Calculated properties

compound & case & functional & remark & result \\
\hline
Ge–Si oxidation reaction between HO₂⁻ and the Ge(SiH₃)F₂–SiH₃ molecular cluster model of SiGe in aqueous solution & reactants plus 3 explicit H2O, etchant conc. 1 M, multistep oxidative route & ωB97M-V/C-PCM//B3LYP-D4 & this method missed its lab check; the change with temperature is unreliable; rough, as its top isn't a saddle; ωB97M-V's barriers for Ge and SiGe are far above those from measured etch rates & base-10 logarithm of the per-bond Eyring rate in s⁻¹ at 80 °C and an etchant concentration of 1 mol L⁻¹ 4.7 \\
H₃PO₄-mediated Si–O bond hydrolysis in Si(OH)₃–OSi(OH)F₂ (SiO₂ cluster model) in water & 3 additional explicit water molecules, 1 M etchant, associative mechanism & r2SCAN-D4/SMD//B3LYP-D4 & this method missed its lab check; the change with temperature is unreliable & base-10 logarithm of the per-bond Eyring rate in s⁻¹ at 80 °C and an etchant concentration of 1 mol L⁻¹ 2.6; base-10 logarithm of the per-bond Eyring rate in s⁻¹ at 160 °C and an etchant concentration of 1 mol L⁻¹ 2.4 \\
aqueous-phase scission of the germanium–silicon bond in GeH(SiH₃)(OH)-SiH₃ (a molecular model for SiGe) by the NH₂O⁻ ion & microsolvated by 3 additional H2O, c(etchant) = 1 mol/L, direct path without an adduct & LC-ωPBE-D3(BJ)/SMD//B3LYP-D4 & this method missed its lab check; the change with temperature is unreliable; ωB97M-V's barriers for Ge and SiGe are far above those from measured etch rates & base-10 logarithm of the per-bond Eyring rate in s⁻¹ at 80 °C and an etchant concentration of 1 mol L⁻¹ -3.2 \\
breaking of the Si-Ge bond in a cluster model of SiGe, Si(OH)₂F-GeH₃, on reaction with F⁻ in the aqueous phase & 3 additional explicit water molecules, 1 M etchant, associative mechanism & ωB97M-V/C-PCM//B3LYP-D4 & this method missed its lab check; the change with temperature is unreliable; ωB97M-V's barriers for Ge and SiGe are far above those from measured etch rates & base-10 logarithm of the per-bond Eyring rate in s⁻¹ at 80 °C and an etchant concentration of 1 mol L⁻¹ 8.6 \\
SiF₂–NH linkage (Si–N) in the cyclic silicon nitride cluster SiF₂NH(SiH₂NH) cleaved by HF together with H₃O⁺ in aqueous solution & 1 M pre-complexed etchant, +3 explicit H2O, associative route & PBE0-D3(BJ)/SMD//B3LYP-D4 & this method missed its lab check; the change with temperature is unreliable; rough, as its top isn't a saddle; ωB97M-V's Si-N barriers are far below those from measured etch rates & log10 of the per-bond transition state theory rate in s⁻¹ at 80 °C with 1 M preformed etchant complex 7.2 \\
the aqueous cleavage of the Si-Si bond of SiH2(NH2)-SiH3 (a cluster model of silicon-rich nitride) by water & 3 further explicit waters, in pure water, associative path & LC-ωPBE-D3(BJ)/SMD//B3LYP-D4 & this method missed its lab check; the change with temperature is unreliable & log10 of the Eyring rate constant per bond (s⁻¹) in pure water at 80 °C 0.2; log10 of the Eyring rate constant per bond (s⁻¹) in pure water at 160 °C 1.7 \\
the aqueous cleavage of the Si-O bond of Si(OH)3-OH by water & 6 further explicit waters, in pure water, associative path & PBE0-D3(BJ)/SMD//B3LYP-D4 & this method missed its lab check; the change with temperature is unreliable & log10 of the Eyring rate constant per bond (s⁻¹) in pure water at 80 °C 0.7; log10 of the Eyring rate constant per bond (s⁻¹) in pure water at 160 °C 1.0 \\
Si-H bond of Si(SiH₃)₂F-H, a model cluster for silicon, oxidized by aqueous H₂O₂ in the presence of NH₃ & microsolvated by 3 additional waters, 1 M etchant with its components preassociated, oxidation via a stepwise route & ωB97M-V/C-PCM//B3LYP-D4 & this method missed its lab check; the change with temperature is unreliable; probably too high, as this functional overestimates saddles with a long O-O bond & log10 of the per-bond transition state theory rate in s⁻¹ at 80 °C with 1 M preformed etchant complex 1.0 \\
the aqueous cleavage of the W-O bond of WO2(OH)-OWO2OH (a cluster model of WO3) by HF2⁻ & 3 further explicit waters, etchant at 1 mol/L, a path on which the metal first binds the new group & PBE0-D3(BJ)/SMD//B3LYP-D4 & this method missed its lab check; the change with temperature is unreliable; the metal has fewer neighbors than in many solids, so may react far more easily than its film; the metal may hold too few waters; ωB97M-V's barriers on metals are below measured ones; forms with a further bridge, which can be much lower, were left out & base-10 logarithm of the per-bond Eyring rate in s⁻¹ at 80 °C and an etchant concentration of 1 mol L⁻¹ 5.5 \\
OH⁻/N(CH₃)₄⁺ attack on the Si–N bond of Si(OSiH₃)₂(NH₂)–NHSiH₃ (SiON cluster model) in water & 1 M pre-complexed etchant, +3 explicit H2O, associative route & LC-ωPBE-D3(BJ)/SMD//B3LYP-D4 & this method missed its lab check; the change with temperature is unreliable; probably overstates the barrier, as another protonated group would leave first; ωB97M-V's Si-N barriers are far below those from measured etch rates & log10 of the per-bond transition state theory rate in s⁻¹ at 80 °C with 1 M preformed etchant complex 4.2 \\
the aqueous cleavage of the Si-O bond of Si(OH)3-OAl(OH)2(H2O) (a cluster model of a silicate of Al) by water (helped by H3PO4) & 3 further explicit waters, etchant at 1 mol/L, associative path & LC-ωPBE-D3(BJ)/SMD//B3LYP-D4 & this method missed its lab check; the metal has fewer neighbors than in many solids, so may react far more easily than its film; the metal may hold too few waters; forms with a further bridge, which can be much lower, were left out & base-10 logarithm of the per-bond Eyring rate in s⁻¹ at 25 °C and an etchant concentration of 1 mol L⁻¹ -1.3 \\
the aqueous cleavage of the Si-N bond of Si(OH)3-NHSiH3 (a cluster model of silicon nitride) by OH⁻ & 4 further explicit waters, etchant at 1 mol/L, associative path & LC-ωPBE-D3(BJ)/SMD//B3LYP-D4 & this method missed its lab check; the change with temperature is unreliable; ωB97M-V's Si-N barriers are far below those from measured etch rates & base-10 logarithm of the per-bond Eyring rate in s⁻¹ at 80 °C and an etchant concentration of 1 mol L⁻¹ 3.4 \\
Si–C bond oxidation by H₂SO₅ in aqueous solution for the Si(OH)F₂-CH₃ cluster model of low-k organosilicate glass & microsolvated by 3 additional waters, 1 M etchant with its components preassociated, oxidation via a stepwise route & PBE0-D3(BJ)/SMD//B3LYP-D4 & this method missed its lab check; the change with temperature is unreliable; B3LYP-D4 and ωB97M-V disagree, so the saddle may be misplaced & log10 of the per-bond transition state theory rate in s⁻¹ at 80 °C with 1 M preformed etchant complex -6.9; log10 of the per-bond transition state theory rate in s⁻¹ at 130 °C with 1 M preformed etchant complex -5.6 \\
Si-Si bond oxidation in an aqueous medium with ClO⁻ as the oxidant (silicon represented by a Si(SiH₃)(OH)₂-SiH₃ cluster) & single-step oxidation in 1 M etchant, 3 extra water molecules treated explicitly & r2SCAN-D4/SMD//B3LYP-D4 & this method missed its lab check; the change with temperature is unreliable; only the oxidant's O transfer was searched, and its Cl transfer may be much faster & base-10 logarithm of the per-bond Eyring rate in s⁻¹ at 80 °C and an etchant concentration of 1 mol L⁻¹ 5.3 \\
HF-mediated Ta–O bond scission in the Ta₂O₅ model cluster TaO(OH)₂-OTaO(OH)₂ in water & 1 supplementary explicit water, [etchant] 1 mol/L, the new group coordinating to the metal as the first step & PBE0-D3(BJ)/SMD//B3LYP-D4 & this method missed its lab check; the change with temperature is unreliable; the metal has fewer neighbors than in many solids, so may react far more easily than its film; the metal may hold too few waters; ωB97M-V's barriers on metals are below measured ones; forms with a further bridge, which can be much lower, were left out & base-10 logarithm of the per-bond Eyring rate in s⁻¹ at 80 °C and an etchant concentration of 1 mol L⁻¹ 5.0 \\
the aqueous cleavage of the Si-O bond of Si(OH)F2-OSiH3 (a cluster model of SiO2) by H3PO4 with H3O⁺ & 3 further explicit waters, etchant at 1 mol/L, its parts already together, associative path & PBE0-D3(BJ)/SMD//B3LYP-D4 & this method missed its lab check; the change with temperature is unreliable & log10 of the per-bond transition state theory rate in s⁻¹ at 80 °C with 1 M preformed etchant complex 1.8; log10 of the per-bond transition state theory rate in s⁻¹ at 160 °C with 1 M preformed etchant complex 1.9 \\
Si-N cleavage reaction in silicon nitride wet etching by aqueous OH⁻ (model cluster SiF₃-N(SiH₃)₂) & no explicit water beyond the model, etchant concentration 1 mol·L⁻¹, associative mechanism & PBE0-D3(BJ)/SMD//B3LYP-D4 & this method missed its lab check; the change with temperature is unreliable; with so few waters the barrier may be far off; ωB97M-V's Si-N barriers are far below those from measured etch rates & base-10 logarithm of the per-bond Eyring rate in s⁻¹ at 80 °C and an etchant concentration of 1 mol L⁻¹ -0.6 \\
the aqueous cleavage of the Ge-H bond of Ge(SiH3)3-H (a cluster model of SiGe) by NH2O⁻ & 3 further explicit waters, etchant at 1 mol/L, associative path & r2SCAN-D4/SMD//B3LYP-D4 & this method missed its lab check; the change with temperature is unreliable; ωB97M-V's barriers for Ge and SiGe are far above those from measured etch rates & base-10 logarithm of the per-bond Eyring rate in s⁻¹ at 80 °C and an etchant concentration of 1 mol L⁻¹ -5.7 \\
attack of H₃PO₄(aq) that breaks the Si–N bond of Si(NH₂)₂(OH)-NHSiH₃ (a cluster representing silicon nitride) & 4 additional explicit water molecules, 1 M etchant, associative mechanism & r2SCAN-D4/SMD//B3LYP-D4 & this method missed its lab check; the change with temperature is unreliable; probably overstates the barrier, as another protonated group would leave first; ωB97M-V's Si-N barriers are far below those from measured etch rates & base-10 logarithm of the per-bond Eyring rate in s⁻¹ at 80 °C and an etchant concentration of 1 mol L⁻¹ 8.1; base-10 logarithm of the per-bond Eyring rate in s⁻¹ at 160 °C and an etchant concentration of 1 mol L⁻¹ 9.1 \\
aqueous cleavage of the Zn-O bond of Zn(OH)(H2O)2-OSn(OH)3 (a cluster model of an oxide of In, Ga, Zn or Sn, such as IGZO or ITO) by H2O2 (keeping its O-O bond) & 3 additional explicit waters, etchant concentration 1 mol/L, via initial coordination of the entering group to the metal & ωB97M-V/C-PCM//B3LYP-D4 & this method missed its lab check; the change with temperature is unreliable; the metal has fewer neighbors than in many solids, so may react far more easily than its film; the metal may hold too few waters; ωB97M-V's barriers on metals are below measured ones; forms with a further bridge, which can be much lower, were left out & base-10 logarithm of the per-bond Eyring rate in s⁻¹ at 80 °C and an etchant concentration of 1 mol L⁻¹ 7.0 \\
aqueous-phase scission of the aluminum–nitrogen bond in Al(NH₂)₂(NH₃)-NHAl(NH₂)₂(NH₃) (a molecular model for AlN) by the HF₂⁻ ion & 3 additional explicit waters, etchant concentration 1 mol/L, via initial coordination of the entering group to the metal & PBE0-D3(BJ)/SMD//B3LYP-D4 & this method missed its lab check; the change with temperature is unreliable; the metal has fewer neighbors than in many solids, so may react far more easily than its film; the metal may hold too few waters; ωB97M-V's barriers on metals are below measured ones; forms with a further bridge, which can be much lower, were left out & base-10 logarithm of the per-bond Eyring rate in s⁻¹ at 80 °C and an etchant concentration of 1 mol L⁻¹ 5.9 \\
the aqueous oxidation of the Si-Si bond of SiH3-SiH3 (a cluster model of silicon) by HO2⁻ & 6 further explicit waters, etchant at 1 mol/L, multistep oxidation & ωB97M-V/C-PCM//B3LYP-D4 & this method missed its lab check; the change with temperature is unreliable & base-10 logarithm of the per-bond Eyring rate in s⁻¹ at 80 °C and an etchant concentration of 1 mol L⁻¹ 2.7 \\
cleavage of the SiH(OH)-Si back bond (the Si-Si bond) by aqueous HF and H₃O⁺ on an edge of a ten-atom Si cluster capped with H, representing a Si(100) face & 1 M pre-complexed etchant, +3 explicit H2O, associative route & r2SCAN-D4/SMD//B3LYP-D4 & this method missed its lab check; the change with temperature is unreliable & log10 of the per-bond transition state theory rate in s⁻¹ at 80 °C with 1 M preformed etchant complex -3.8 \\
breaking of the Si-N bond of the SiN_x model cluster SiH(OH)₂-NHSiH₃ by the H₃PO₄/H₃O⁺ pair in water & 1 M pre-complexed etchant, +3 explicit H2O, associative route & PBE0-D3(BJ)/SMD//B3LYP-D4 & this method missed its lab check; the change with temperature is unreliable; ωB97M-V's Si-N barriers are far below those from measured etch rates & log10 of the per-bond transition state theory rate in s⁻¹ at 80 °C with 1 M preformed etchant complex 8.5; log10 of the per-bond transition state theory rate in s⁻¹ at 160 °C with 1 M preformed etchant complex 7.5 \\